DFT results

- (10-11)-oriented Co6Ru surface [R-3, rhombohedral], 12.4 Å thin film: GAM (remark: doubtful: it includes the strain energy of another functional's geometry) surface energy 2.69 J/m²